Computed values

We ran r2SCAN meta-GGA on bcc Mo symmetric tilt Σ9 (221)/[1-10] GB with C solute (most favorable interstitial site, 1 solute per 0.89 nm² of boundary) (remark: this method missed its lab check) and found that its segregation energy with respect to the interstitial solute in bulk Mo (negative if bound) is -2.23 eV.